[rev-vdW-DF2] HfZrO4 [Pc] (remark: doubtful: it includes the strain energy of another functional's geometry): formation energy = -3.73 eV/atom
[SevenNet-l3i5 (machine-learned potential)] Ba3Sr3GaBiO2 [P-4m2]: formation energy = -1.39 eV/atom
[PET-OMat-S (machine-learned potential)] TiCrBr3Cl3, atomically thin sheet: formation energy = -1.37 eV/atom
[LDA] In2SeS [Pmn2_1] (remark: doubtful: it includes the strain energy of another functional's geometry): formation energy = -0.52 eV/atom
[rSCAN] HfSe [P-6m2] (remark: doubtful: it includes the strain energy of another functional's geometry): formation energy = -1.35 eV/atom
[SCAN] Na2ZnGeO4 [C222_1] (remark: doubtful: it includes the strain energy of another functional's geometry): formation energy = -1.90 eV/atom
[MACE-MPA-0 (machine-learned potential)] MoSnSi [P3_212]: formation energy = 0.07 eV/atom
[PBE] 2H-AuAlO2 [P63/mmc]: formation energy = -1.89 eV/atom
[PET-OMAD-S+D3(BJ) (machine-learned potential)] YScAlN3 [P3m1]: formation energy = -1.77 eV/atom
[MACE-MPA-0+D3(BJ) (machine-learned potential)] K3SbO4 [P2/c]: formation energy = -1.80 eV/atom
[PBEsol] wurtzite ZnS (remark: doubtful: it includes the strain energy of another functional's geometry): formation energy = -0.75 eV/atom; vs measured: ZnS (F-43m): formation enthalpy = -205.98 kJ/mol (298 K, more stable of two crystalline forms)
[PET-OMAD-S (machine-learned potential)] Sr3Ca3Hg4 [Amm2]: formation energy = -0.49 eV/atom
[BLYP] Si2C [C222_1] (remark: doubtful: it includes the strain energy of another functional's geometry): formation energy = 0.47 eV/atom
[PBE] Hf4Al2CN [P-3m1] (remark: doubtful: it includes the strain energy of another functional's geometry): formation energy = -0.96 eV/atom
[PET-OMat-S (machine-learned potential)] W2Re2S4TeSe3 [Pm] (remark: doubtful: it includes the strain energy of another functional's geometry): formation energy = -0.38 eV/atom
[PBE] IrCu [P-6m2] (remark: doubtful: it includes the strain energy of another functional's geometry): formation energy = 0.14 eV/atom
[PBE] GaAs: formation energy = -0.35 eV/atom; vs measured: formation enthalpy = -71 kJ/mol, or -0.368 eV/atom (298 K)
[revTPSS] Bi4Se2S3Te [Cm] (remark: doubtful: it includes the strain energy of another functional's geometry): formation energy = -0.32 eV/atom
[r2SCAN] Mg2Mn3O8 [C2/m]: formation energy = -2.39 eV/atom
[MACE-MPA-0+D3(BJ) (machine-learned potential)] Zr2N2O [Cm]: formation energy = -2.17 eV/atom
[PBE] Al4Sb2AsP [P-42m]: formation energy = -0.31 eV/atom
[PET-MAD-S 1.6 (machine-learned potential)] YSc3Al2N6 [Pm]: formation energy = -1.77 eV/atom
[PET-OMAD-S (machine-learned potential)] In4GaAlP6 [Cm]: formation energy = -0.28 eV/atom
[MACE-MPA-0 (machine-learned potential)] wurtzite SnC: formation energy = 0.74 eV/atom